Zn3STe2 (No. 156)
functional: Stillinger-Weber (force field)
cell volume per atom: 25.5 Å³/atom

Fe5Co2Ni3 (P2/m), (110) surface, 6.4 Å film
functional: PBEsol
mean nearest-neighbour distance: 2.378 angstrom
height difference between the highest and lowest nuclei in the film: 5.728 angstrom
minimum atomic pair distance r_min: 2.339 angstrom